Simulation summary

r2SCAN molecular dynamics predicts that the recoil ejection of F from the surface of initially clean α-Al$_{2}$O$_{3}$(0001) after substitution of O by 2 F (2.9 nm⁻²) (individual trajectory of fluorine recoiling perpendicularly outward from 0.32 Å below the slab's highest atom, initial kinetic energy 10.07 eV, 2 F–Al bonds to the surface, 0 K, 1.37 nm² cell) (remark: the fragment may still share charge with the slab where its flight was stopped) has an upward displacement of the F atom at 5.44 fs of 0.54 Å, an upward displacement of the F atom at 11.45 fs of 1.07 Å, an upward displacement of the F atom at 17.13 fs of 1.51 Å, an upward displacement of the F atom at 24.88 fs of 2.05 Å, an upward displacement of the F atom at 33.71 fs of 2.57 Å and an upward displacement of the F atom at 41.86 fs of 3.01 Å.
r2SCAN molecular dynamics predicts that the recoil ejection of F from the surface of initially bare amorphous HfO$_{2}$ surface modified by 0.8 added HF per nm² (PKA: F with 1 F–Hf bond to the surface, depth from topmost atom: 0.21 Å, E$_{PKA}$ = 7.94 eV, direction: outward normal, cell: 1.19 nm², temperature: 0 K, one trajectory) (remark: the fragment may still share charge with the slab where its flight was stopped; a learned potential made the glass) has an upward displacement of the F atom at 6.2 fs of 0.54 Å, an upward displacement of the F atom at 13.25 fs of 1.07 Å, an upward displacement of the F atom at 19.95 fs of 1.51 Å, an upward displacement of the F atom at 28.84 fs of 2.03 Å, an upward displacement of the F atom at 37.84 fs of 2.51 Å and an upward displacement of the F atom at 48.34 fs of 3.02 Å.